DFT results

We ran PBEsol+DMFT on lead incorporated on the scandium sublattice (Pb_Sc) (site 1 of 3) in Mn1 S6 Sc3 in R3, No. 146 (1 in 9) and found that its largest lasting moment of a d shell in the paramagnet is 4.361 μB and its largest instantaneous moment of a d shell is 4.421 μB.
We ran PBEsol+DMFT on FeGe in Pm-3m and found that its largest lasting moment of a d shell in the paramagnet is 0.189 μB, its largest instantaneous moment of a d shell is 1.678 μB and its mass enhancement of the quasiparticles is 1.373.